Computed values

compound & symmetry & system & functional & remark & electron band mass [m_e] \\
\hline
ZrSn$_{2}$O$_{6}$ & P-31m, #162 & - & DFT (LDA) & - & 0.38 \\
BaAl2TiO6 & P4/mmm & - & DFT-r2SCAN & - & 1.05 \\
In$_{3}$Al$_{3}$P$_{4}$As$_{2}$ & P3m1, #156 & - & DFT-r2SCAN & - & 0.35 \\
Mg2Hg2ZnSe5 & I-4m2 & - & DFT-r2SCAN & - & 0.11 \\
KBaP & F-43m, #216 & (110)-plane biaxial strain: +1.2% & rSCAN & - & 0.26 \\
HgZnO$_{2}$ & R-3m, #166 & (10-10) in-plane biaxial strain of -2.4%, no out-of-plane cell relaxation & DFT-PBEsol & doubtful & 0.39 \\
Sr$_{2}$NI & R-3m, #166 & - & DFT-PBEsol & - & 0.48 \\
epsilon-In$_{2}$S$_{3}$ & - & +0.5% axial strain in the [11-20] direction & DFT-PBEsol & - & 0.07 \\
AgGaS$_{2}$ & P3m1, #156 & under uniaxial strain of +3% in the [11-20] direction, other dimensions fixed & DFT-PBEsol & doubtful: the cells may differ in a second way, such as a distortion that only some of them made, so their differences needn't come from the stated change & 0.32 \\
BeGa2SiN4 & I-42m & - & DFT-r2SCAN & - & 0.34 \\
PbZrO$_{3}$ & P4mm, #99 & - & DFT-PBEsol & - & 0.33 \\
C6Cl4Te6Ru2 & C2/m & at 2 GPa & DFT (LDA) & doubtful & 0.56 \\
Cu$_{2}$InGaO$_{4}$ & R-3m, #166 & - & r2SCAN+D3(BJ)-ATM & - & 0.53 \\
Ag2AsOF5 & Imm2 & - & mBJ & - & 0.98 \\
C$_{24}$H$_{56}$BiI$_{9}$N$_{4}$ & P-1, #2 & under uniaxial strain of +3% in the [010] direction, other dimensions fixed & r2SCAN+SOC & - & 3.71 \\
Sr$_{2}$Ca$_{2}$Sb$_{2}$Se & I4/mmm, #139 & lattice fixed to that of Sr$_{2}$Ca$_{2}$Sb$_{2}$S & DFT-HSE06 & - & 0.27 \\
Au$_{2}$AlAsSe$_{4}$ & I-4, #82 & - & DFT-HSE06 & doubtful & 0.56 \\
GeSi5 & P2/c & +3% biaxial strain in the (001) plane, other dimensions held & GFN1-xTB (tight binding) & - & 0.32 \\
SrAu$_{2}$SiS$_{4}$ & I222, #23 & - & DFT-r2SCAN & - & 0.31 \\
C$_{18}$H$_{4}$I$_{4}$N$_{4}$S$_{4}$ & P-1, #2 & - & HSE06+D3(BJ) & doubtful & 1.83 \\
HfS3 & P21/m & +3% uniaxial strain along [100], other dimensions held & HSE06+D3 & - & 0.59 \\
Cs$_{3}$SO$_{4}$Cl & P-43m, #215 & - & r2SCAN+rVV10 & - & 0.49 \\
argyrodite Li$_{6}$PO$_{5}$Br & - & (001) in-plane biaxial strain of +1.5%, no out-of-plane cell relaxation & DFT-HSE06 & - & 0.54 \\
CClN & I4mm & - & r2SCAN+D3(BJ) & doubtful & 1.25 \\